Calculations on a surface N atom (bonded to 2 Si, and to Si of the adsorbate; 0.2 Å below the adsorbate-free surface's top heavy atom) beside reacted SiMe3(NHSiMe3) (split into C5H16NSi2 (on N and Si) and CH3 (on Si)) on bare β-Si3N4(0001) (coverage 0.67 per nm²) with r²SCAN+rVV10 (remark: the surface is metastable, as it has a lower form; other products may be lower) yield a length of the shortest nitrogen–silicon bond of 1.74 Å, a N-Si bond length (max) of 1.77 Å and an interatomic distance of the N-Si bond (substrate to adsorbate) of 1.75 Å.
Calculations on the reaction SiH2(SiH3)-SiH3 + HF2⁻ (Si-Si cleavage, aqueous, Si cluster model) (4 further explicit waters, etchant at 1 mol/L, associative path) with PBE0-D3(BJ)/SMD//B3LYP-D4 (remark: this method missed its lab check) yield a Gibbs free energy of association of the separated reactants into the reactant complex at 25 °C of 30.4 kJ/mol, a relative Gibbs free energy of TS1 (Si-F bond forming and 2 H transfers, 25 °C, separated reactants set to zero) of 62.8 kJ/mol, a ΔG(INT) vs. separated reactants (adduct, 25 °C) of 59.3 kJ/mol, a G(TS2) − G(separated reactants) for Si–Si breaking with 2 H transfers at 25 °C of 109.2 kJ/mol and a Gibbs free energy change from the separated reactants to the product complex at 25 °C of -32.5 kJ/mol.